* Sc8C5 (space group C2/m, #12): DFT-r2SCAN magnetic moment 0.0 μB per atom
* AgPtOs (space group R-3m, #166): DFT-r2SCAN magnetic moment 0.0 μB per atom
* Ti20S21 (space group Imm2, #44): r2SCAN+rVV10 magnetic moment 0.0 μB per atom
* Si2OSeS2 (space group P-4n2, #118): DFT-r2SCAN magnetic moment 0.0 μB per atom
* Be6Zn6CuTlS14 (space group R3, #146): DFT-r2SCAN magnetic moment 0.0 μB per atom
* Sr4Ca4Co5Fe3O24 (space group P1): DFT-r2SCAN magnetic moment 0.6 μB per atom
* Ni17Co16Lu15 (space group F-43m, #216): DFT-r2SCAN magnetic moment 0.5 μB per atom
* Zn3Ni2Ca (space group P6/mmm, #191): DFT-r2SCAN magnetic moment 0.0 μB per atom
* Hf4AlPb2N2 (space group P63/mmc): r2SCAN+rVV10 magnetic moment 0.0 μB per atom
* Bi5Y3O8I8 (space group Cmm2, #35): r2SCAN+rVV10 magnetic moment 0.0 μB per atom
* K2CN2 (space group C2/m, #12): DFT-r2SCAN magnetic moment 0.0 μB per atom
* Ni37Os2O40 (space group P-1): r2SCAN+U magnetic moment 0.0 μB per atom
* Pt3Mo (space group Pmmn, #59): DFT-r2SCAN magnetic moment 0.0 μB per atom
* HfAs2O7 (space group P21/c, #14): DFT-r2SCAN magnetic moment 0.0 μB per atom
* GaZn3S4Cl (space group I-4, #82): r2SCAN+rVV10 magnetic moment 0.0 μB per atom
* CuAl3O6 (space group R3): r2SCAN+U magnetic moment 0.2 μB per atom
* Ni-diopside (NiCaSi2O6): DFT-r2SCAN magnetic moment 0.0 μB per atom
* Na3AlO3 (space group C2/m): DFT-r2SCAN magnetic moment 0.0 μB per atom
* Pd2Ni (space group P-3m1, #164): DFT-r2SCAN magnetic moment 0.0 μB per atom
* Ga2O3 (space group R-3m, #166): r2SCAN+rVV10 magnetic moment 0.0 μB per atom
* MoTe2 (space group R3m, #160): HSE06+D3 magnetic moment 0.0 μB per atom
* SnIn2ZnN4 (space group I-42m, #121): r2SCAN+rVV10 magnetic moment 0.0 μB per atom
* VO2F·H2O (space group P1, #1): r2SCAN+rVV10 magnetic moment 0.0 μB per atom
* MoReIr2 (space group Cmcm): DFT-r2SCAN magnetic moment 0.0 μB per atom